{"formula": "Sc3Si2", "sg": "#127", "xc": "DFT (LDA)", "mean atomic volume [Å3/atom]": 18.2}